We ran optB88-vdW//r²SCAN+rVV10 on MoCl5 adsorbed on a full inhibitor layer of CF3COOH (bound by CF3COOH + OH* → C2O2F3* + H2O; 3.4 per nm²), less one molecule per cell, on non-crystalline SiO<sub>2</sub> with 4.1 surface OH groups per square nanometer (1.45 nm² cell) (remark: not checked against measurements; one patch of a glass that a learned potential made; the slab has a lower form) and found that its energy of molecular adsorption, with negative values meaning bound is -0.89 eV.